Calculated properties

- amorphous In-Zn-O with In:Zn = 2:1, O atom (bonded to 2 In and 1 Zn; 2.89 Å from the defect) at an O vacancy holding two H (charge +2; as one H on metal and a hydroxyl; the missing O was bonded to 4 In; nearest metals In at 1.9 Å, In at 2.4 Å, In at 2.5 Å, In at 2.9 Å and Zn at 3.5 Å): LAK on r²SCAN geometries (remark: such values missed their lab check; a learned potential made the glass) ¹⁷O quadrupolar coupling constant C_Q 4.18 MHz
- Sn at the Mo(110)/Ru(0001) coincidence interface, solute coverage 1 atom per 1.05 nm², 15:16 coincidence cell, 24.7° rotation, Ru strained 3% and 0.9%: r²SCAN (remark: not checked against measurements; an idealized interface, with no sites tried inside the Ru) surface segregation energy of the solute at the Ru fracture surface relative to a substitutional site in bulk Mo (negative = favorable) -1.90 eV
- adsorbate-free wurtzite-type ZnO(10-10), intact adsorbed MoO2Cl2, surface coverage 0.75 nm⁻²: r²SCAN on r²SCAN+rVV10 geometries (remark: partly dissociated, with a bond stretched by over 18%; at best metastable, as a reacted form is lower) change in the vacuum energy level from the adsorbate-free to the adsorbate-covered surface 0.50 eV
- gas-phase formation of Ni(CH2CHCH2)I and CH3CHCH2 from Ni(CH2CHCH2)2 and HI by protonolysis: CCSD(T)//ωB97X-D3(BJ) (remark: the same calculation in ωB97M-V missed its lab check on activation energies; a large T1 diagnostic; its basis overbinds saddles with such heavy atoms, so the barrier is probably too low) activation enthalpy at 298 K relative to the separated reactants on the singlet surface -5.3 kJ mol⁻¹
- an extra Zr atom in amorphous Mo2C, relaxed from the largest voids, mean over sites: RPBE on r²SCAN geometries (remark: not checked against measurements; a learned potential made the glass) solution energy with respect to elemental bulk Zr 0.20 eV
- ZrSiO4 (I41/amd), P on Si's site next to a vacancy of O, charge 0, spin 1/2, about Cs symmetry, nucleus: Zr with 7 O at 2.15 to 2.29 Å, with the most spin: DD-PBE0 on HSE06 geometries atomic spin population (Voronoi partitioning) 0.486 electrons
- the reaction Si3H8* + I* → SiH3SiH2SiH2* + HI* on Sc/Si-terminated ScSi(010) (axes c < a < b): harmonic transition-state theory on rev-vdW-DF2 (remark: this method missed its lab check on barriers; the path's real top is probably higher; only an estimate, as no saddle converged) log10 of the forward rate constant in s⁻¹ at 200 °C, per site at unit coverages -13.4, log10 of the forward rate constant in s⁻¹ at 300 °C, per site at unit coverages -8.6, log10 of the forward rate constant in s⁻¹ at 400 °C, per site at unit coverages -5.3
- LuSi (Cmcm), lutetium atoms randomly occupying silicon lattice sites, defect-to-lattice-site ratio 6.2:100, corresponding to 12% of the silicon positions: GGA-PBEsol (remark: many defects may have changed form on relaxing; a cell changed shape, which a film might not allow) RMS atomic displacement from lattice sites 0.26 angstrom, ε_max, largest principal strain against the volume-matched perfect crystal, in any cell, ±2 pp 3.2 %
- silicon oxidation by aqueous H2SO5 in the cluster approximation (Si-Si bond of SiH2F-SiH3), +3 explicit H2O, [preassociated etchant] = 1 M, stepwise oxidation: LC-ωPBE-D3(BJ)/SMD//B3LYP-D4 (remark: this method missed its lab check) Gibbs energy change ΔG for forming the prereaction complex from the separated reactants at 25 °C 26.2 kJ mol⁻¹, Gibbs free energy of the first transition state (Si-O bond formation and H transfer) relative to the separated reactants at 25 °C 81.0 kJ mol⁻¹, Gibbs free energy of the intermediate (adduct) relative to the separated reactants at 25 °C 66.1 kJ mol⁻¹, ΔG(TS2) vs. separated reactants (Si–O forming, Si–Si and O–O breaking, 2 H transfers, 25 °C) 103.3 kJ mol⁻¹, free energy of the product complex with respect to the isolated reactants at 25 °C -507.7 kJ mol⁻¹
- gaseous Mo(CO)4(py)⁺, doublet, cation of: tetracarbonyl(pyridine)molybdenum: ωB97X-D3(BJ) Hirshfeld atomic charge of Mo 0.44 e, least positive Hirshfeld partial charge among the CO ligands 0.03 e, max. signed Hirshfeld charge on one CO ligand 0.06 e, HPA charge on the py ligand 0.37 e, spin population (Hirshfeld) of the molybdenum atom 0.70, lowest Hirshfeld spin population among the carbonyl ligands 0.01
- one Zn dopant at a first-layer Cu lattice site of the Cu(100) slab: BEEF-vdW on rescaled rev-vdW-DF2 geometries (remark: the same calculation in rev-vdW-DF2 missed its lab check on pure metals) reaction energy ΔE for host + Zn(s) → Zn-substituted host + Cu(s) -0.44 eV, segregation energy relative to the equivalent site 5.4 Å below the surface (negative if this site is favored) -0.20 eV
- rutile SnO2 (P42/mnm), Ga–Ga defect pair (Ga_Sn–Ga_Sn), charge -1, spin 1/2, about Cs symmetry, nucleus: Sn with 6 O at 2.05 to 2.10 Å, 3.64 Å from the atom with the most spin: r²SCAN on HSE06 geometries atomic spin population (Voronoi partitioning) -0.001 electrons
- reaction AlH3(N(CH3)3)* → AlH3* + N(CH3)3* on Al/Ir-terminated IrAl(110) precovered with 3.9 Al per nm², lateral cell area: 1.02 nm²: r²SCAN+rVV10//rev-vdW-DF2 (remark: the same calculation in rev-vdW-DF2 missed its lab check on clean surfaces' barriers; the barrier may be far too high, as the path may not begin at the reactant's lowest pose; only an estimate, as no saddle converged) TS energy vs. gas-phase reactant -1.42 eV, difference in gas-referenced transition-state energy between the covered and clean surfaces (covered − clean) 1.81 eV
- aqueous conversion of [GaF3(OH)(H2O)2]⁻ (octahedral, singlet) to [GaF3(OH)]⁻ (tetrahedral, singlet), balanced with H2O(l): ωB97M-V/SMD//B3LYP-D4 with 12 explicit outer waters and a learned potential's vibrations (remark: not checked against measurements; unsure by about 10 kJ/mol) standard free energy change ΔG° at 25 °C 30.0 kJ mol⁻¹
- reaction Ir(C2H4)2(Cp)* → Ir(cyclo[CCHCHCHCH])(C2H4)2* + H* on Ir(111) precovered with 5.6 CO per nm², lateral cell area: 1.61 nm²: RPBE//rev-vdW-DF2 (remark: the reactant is unbound in this method, so this means little) activation energy (Ea) relative to the adsorbed reactant state 0.66 eV
- P42/nmc tetragonal HfO2, Be on 3.12% of cation sites, compensating O vacancies on 1.56% of O sites, in-plane lattice fixed to the polar phase's (111) plane at +2% biaxial strain, most stable orientation of this phase, one Hf31BeO63 special quasirandom structure: HSE06 on r²SCAN+rVV10 geometries (remark: not checked against measurements; the tetragonal cell is distorted, and is tetragonal only on average) top of the occupied states relative to that of the polar orthorhombic Pca2_1 film, anion-aligned -0.14 eV, conduction band minimum relative to that of the polar Pca21 film (aligned at the anions) 0.25 eV
- 4H-SiC (P63mc), O on C's site next to Ti on Si's site, 4H polytype, charge +2, on the C site with 4 Si at 1.88 to 1.90 Å and the Si site with 4 C at 1.88 to 1.89 Å, atom: Ti with 3 C at 1.97 to 2.01 Å and 1 O at 2.05 Å, part of the defect: r²SCAN ground-state partial charge on titanium from Bader analysis 1.79 e
- single Cs atom on freestanding 1T-ZrS2 monolayer with one S vacancy in the top S layer: rev-vdW-DF2 on r²SCAN+rVV10 geometries (remark: the same calculation in r2SCAN+rVV10 missed its lab check; a site away from the opening is lower) E_bind at the most favourable binding site, free-atom reference, positive when bound 2.83 eV, energy relative to an adatom on the pristine sheet at its deepest site 0.19 eV
- hydroxylated beta-phase Ga2O3(010) carrying 5.8 on-top OH and 5.8 bridging OH per nm², etch step *Ga + *OH + HBr(g) → *Ga-Br + H2O(g) (HBr turning OH into H2O), 1.37 nm² slab model: RPBE//r²SCAN+rVV10 (remark: not checked against measurements) E_ads = E(surface + reactant) − E(surface) − E(reactant) 0.23 eV, ΔE_rxn with reactants and products at infinite separation -0.01 eV, net energy change from separated reactants to separated products at the best site located -0.62 eV, adsorbed product complex energy with respect to the isolated reactants -0.58 eV
- anatase (TiO2), Co dopant on a Ti site (Co_Ti): DD-RSH-CAM shortest Co–O separation, defect charge +4 1.76 angstrom, off-center displacement of Co (charge state +4) 0.39 angstrom, shortest Co–O separation, defect charge +3 1.79 angstrom, off-center displacement of Co (charge state +3) 0.56 angstrom, shortest Co–O separation, defect charge -2 2.04 angstrom, off-center displacement of Co (charge state -2) 0.01 angstrom
- reaction TaCp(NH)(CO)* → TaCp(NH)* + CO* on N-terminated ε-TaN(10-11): rev-vdW-DF2 (remark: this method missed its lab check) activation energy (Ea) relative to the adsorbed reactant state 1.13 eV
- antiferrodistortive SrTiO3, Os dopant on a Ti site (Os_Ti), charge -1, spin 1/2, about C4h symmetry, nucleus: O with 2 Ti at 1.93 to 1.99 Å and 2 Sr at 2.68 to 2.69 Å, 4.46 Å from the atom with the most spin, mean of 4 alike: PBEsol on HSE06 geometries (remark: some of the distortion may be the host's own) ¹⁷O isotropic hyperfine coupling constant -0.26 MHz, ¹⁷O anisotropic hfi parameter (A∥ − a)/2 -0.89 MHz, ¹⁷O quadrupole coupling constant -0.48 MHz, atomic spin population (Voronoi partitioning) 0.006 electrons
- 3R-MoS2 (R3m), interstitial Zn: DD-RSH-CAM (remark: a lower state may be missing; a less sure level; may be too deep; this method missed its lab check) transition level ε(+/0) measured down from the CBM 0.38 eV
- Ag replacing Cu at the coincidence-site interface joining the Al-terminated (001) face of θ-CuAl2 to the (001) face of TiN, solute coverage 1 atom per 0.72 nm², 1:4 coincidence cell, 0° rotation, TiN strained 0.3% and 0.3%: RPBE (remark: the same calculation in r2SCAN missed its lab check; an idealized interface, with no sites tried inside the TiN) Rice-Wang change in work of separation per solute atom, solute on the CuAl2 fracture surface (negative if embrittling) -0.18 eV